Simulation summary

According to DFT-LDA, P_S in tetragonal SrS₂ (I4/mcm, No. 140) (substituted fraction x = 1/16) (remark: doubtful) has a net spin magnetic moment per cell of 0.088 μ_B and a highest spin moment of any atom of 0.035 μ_B.

At the r²SCAN level, monoclinic ordered Hf₀.₇₅Zr₀.₂₅SnS₄ (P2/m, No. 10) shows an average distance between Zr and its 6 nearest neighbours of 2.584 Å and an average distance between Hf and its 6 nearest neighbours of 2.556 Å.